crystal  symmetry  measured  theory  result
CdS  I4/m  CdS (greenockite, P63mc): band gap 2.4 eV; CdS (phase not stated): band gap 2.4 eV (bulk macrocrystals)  HSE06  calculated smallest direct gap 2.32 eV; calculated electronic band gap Eg with SOC included 2.32 eV
La2MgMnSe5  Cmc21  -  HSE06  calculated smallest direct gap 1.89 eV
NaTiVS3  Cmcm  -  HSE06  calculated smallest direct gap 0.33 eV
C15H12O4  P21  -  HSE06  calculated smallest direct gap 2.78 eV; calculated electronic band gap Eg with SOC included 2.78 eV